Simulation summary

TS for the homogeneous vapor-phase exchange of ligands that converts WO2Cl2 and BBr3 into WO2BrCl and BBr2Cl, step 1 of 2 on the singlet surface by ωB97X-D3(BJ) -> W-Cl distance (bond that the reaction breaks) 2.35 Å, W-Cl Mayer bond order (bond that the reaction breaks) 0.81, B-Br distance (bond that the reaction breaks) 1.99 Å, B-Br Mayer bond order (bond that the reaction breaks) 1.05, W-Br distance (bond that the reaction forms) 2.86 Å, W-Br Mayer bond order (bond that the reaction forms) 0.34
reaction intermediate of WH(O)2Cl + AlH3 → WH2(O)2 + AlH2Cl (ligand exchange, gas phase), singlet spin state, its reacting bonds limited to the old tungsten–chlorine and the new tungsten–hydrogen by ωB97X-D3(BJ) -> W-Cl distance (bond that the reaction breaks) 2.30 Å, W-Cl Mayer bond order (bond that the reaction breaks) 1.04, Al-H distance (bond that the reaction breaks) 4.71 Å, Al-H Mayer bond order (bond that the reaction breaks) 0.00, W-H distance (bond that the reaction forms) 1.70 Å, W-H Mayer bond order (bond that the reaction forms) 0.94
TS for the homogeneous vapor-phase exchange of ligands that converts WHCl5 and BH3 into WH2Cl4 and BH2Cl, step 2 of 2 on the singlet surface by ωB97X-V -> W-Cl distance (bond that the reaction breaks) 3.36 Å, W-Cl Mayer bond order (bond that the reaction breaks) 0.17, B-H distance (bond that the reaction breaks) 1.63 Å, B-H Mayer bond order (bond that the reaction breaks) 0.18, W-H distance (bond that the reaction forms) 1.71 Å, W-H Mayer bond order (bond that the reaction forms) 0.71